First-principles data

At the r2SCAN and HSE06 level, triclinic CuO7Rb4Si2 [P-1, triclinic] shows a static dielectric constant of 6.1.
According to r²SCAN, trigonal B2BiFO4 [P32, trigonal] has a static dielectric constant of 14.1.